Calculated properties

We ran GGA-PBE on tetragonal Ga₂IrZn (space group No. 136) and found that its mean atomic volume is 18.1 A^3/atom.
When trigonal FeO₆OsPt (space group No. 149) is calculated with r2SCAN+U, the maximum local magnetic moment is 3.98 μB, the saturation magnetisation μ_0M_s is 0.24 T and the E(lowest non-FM order) − E(FM) is 32 meV per magnetic atom.
We ran HSE06 hybrid DFT on FeO (space group C2/c) and found that its bandgap calculated with the HSE06 hybrid functional is 2.25 eV.
We ran r2SCAN meta-GGA on monoclinic Cu₃O₂Rb (space group No. 15) and found that its computed hydrostatic band-gap deformation potential (∂E_g/∂ ln V) is -0.73 eV, its pressure coefficient of the energy gap (dE_g/dp) is 54.3 meV per GPa and its computed derivative of the smallest direct bandgap with respect to ln V is -0.73 eV.
We ran r2SCAN+rVV10 on cubic cesium nickel ferrocyanide (space group No. 225) and found that its maximum local magnetic moment is 1.68 μB, its saturation magnetisation μ_0M_s is 0.09 T and its E(lowest non-FM order) − E(FM) is 0.0 meV per magnetic atom.
When cubic H₃PdSr (space group No. 221) is calculated with the RPA on formation and cohesion (on PBE's orbitals), the ACFDT-RPA formation energy is -0.48 eV atom⁻¹ and the RPA cohesive energy is 2.90 eV atom⁻¹.
We ran GGA-PBE on monoclinic B₃LaNi₂ (space group No. 12) and found that its mean atomic volume is 12.3 A^3/atom.
We ran HSE06 hybrid DFT on monoclinic indium(III) telluride (space group No. 12) and found that its computed band gap E_g is 1.07 eV. Measurements on In2Te3 (sphalerite, high-temperature, F-43m) find a band gap of 1.0 eV (298 K, approximate).
When defect spinel O₈Ti₃Zn₂ is calculated with r2SCAN meta-GGA, the crystallographic density D_x is 4.55 g/cm3, the E_hull (compound itself excluded from the hull) is -12 meV/atom and the E_coh is 5.88 eV atom⁻¹. Experiment gives it a density of 4.52 g/cm³ (ordered spinel, X-ray density).
When orthorhombic indium(I) iodide (space group No. 63) is calculated with optB86b-vdW, the crystallographic density D_x is 5.50 g/cm3 and the E_hull (compound itself excluded from the hull) is -91 meV/atom. Measurements on it find a density of 5.32 g/cm³.
When tetragonal Li₅LuS₄ (space group No. 111) is calculated with r2SCAN meta-GGA, the formation energy from the elements is -1.62 eV atom⁻¹.
We ran r2SCAN meta-GGA on monoclinic As₃Cr₃K₂ (space group No. 6) and found that its formation energy from the elements is -0.44 eV atom⁻¹.
When monoclinic Br₂Cl₃Re₃S₂ (space group No. 12) is calculated with GGA-PBE, the crystallographic density D_x is 3.66 g/cm3, the E_hull (compound itself excluded from the hull) is -49 meV/atom and the E_coh is 4.33 eV atom⁻¹.
We ran r2SCAN+rVV10 on hexagonal KORb (space group No. 189) and found that its magnetic moment per atom is 0.00 μ_B/atom.
We ran r2SCAN meta-GGA on trigonal AsBr₆La (space group No. 143) and found that its formation energy from the elements is -1.36 eV atom⁻¹.
We ran r2SCAN meta-GGA on KMgCl3 (space group Pnma) and found that its magnetic moment per atom is 0.00 μ_B/atom.
We ran r2SCAN meta-GGA on cubic NTcTi₃ (space group No. 221) and found that its mean atomic volume is 13.7 A^3/atom.
We ran r2SCAN+U on rhombohedral CeF₆Mg (space group No. 148) and found that its formation energy from the elements is -3.89 eV atom⁻¹.
We ran r2SCAN+U+rVV10 on CrVO4-type iron phosphate and found that its magnetic moment per atom is 0.00 μ_B/atom.
When monoclinic ClI₅Rh₂ (space group No. 9) is calculated with HSE06 hybrid DFT, the computed lowest direct bandgap is 2.06 eV.
When tetragonal FeLiMn₂O₄ (space group No. 82) is calculated with r2SCAN+U, the formation energy from the elements is -1.95 eV atom⁻¹.
We ran PBE0 on Cs2TlAlH6 (space group Fm-3m) and found that its mean atomic volume is 17.3 A^3/atom.
We ran r2SCAN meta-GGA on monoclinic BiO₄Yb (space group No. 13) and found that its mean atomic volume is 12.7 A^3/atom.
When orthorhombic Co₂LiO₃ (space group No. 71) is calculated with r2SCAN meta-GGA, the formation energy from the elements is -1.44 eV atom⁻¹.